PBEsol run on ordered Ba2.5Sr0.5Ti2O7 in No. 38, +1% axial strain along [001] at fixed cross-section finished: E(ε) − E(0) = 0.759 meV per atom, uniaxial stress σ (positive in tension) = 1.906 GPa